Computed values

alpha-silver vanadium trioxide [C2/c] by HSE06 hybrid DFT => calculated least direct gap 3.36 eV
Sr2MoO4 [Cmce] by r²SCAN+U => calculated least direct gap 1.33 eV
SmZrF7 [P21] by HSE06 hybrid DFT (remark: 4f levels left out) => calculated least direct gap 8.46 eV
K2MgBr4 [I4/mmm] by HSE06 hybrid DFT => calculated least direct gap 5.30 eV
zinc-blende ZnS [F-43m] by optB86b-vdW => calculated least direct gap 2.05 eV [observed: band gap 3.8 eV (zincblende, direct)]
Lu2MnTiO6 [P2_1/c] by HSE06 hybrid DFT => calculated least direct gap 3.35 eV, density 7.99 g/cm³, energy above competing phases 28 meV/atom
Cs2SnAs2Se9 [P2_1] by HSE06 hybrid DFT => calculated least direct gap 1.56 eV
MgZnSi2P4 [I-4] by HSE06 hybrid DFT => calculated least direct gap 2.02 eV, density 2.80 g/cm³, energy above competing phases 13 meV/atom
Cs2TeOF4 [Cmcm] by HSE06 hybrid DFT => calculated least direct gap 6.74 eV, calculated band gap with spin-orbit coupling 6.60 eV
Sb2TeSe2 [R-3m] by HSE06 hybrid DFT => calculated least direct gap 0.57 eV
Ag2CdSiTe3Se [Cm] by HSE06 hybrid DFT => calculated least direct gap 1.14 eV
AgZnGaS3 [C222_1] by HSE06 hybrid DFT => calculated least direct gap 2.40 eV, calculated band gap with spin-orbit coupling 2.39 eV, density 4.45 g/cm³, energy above competing phases 13 meV/atom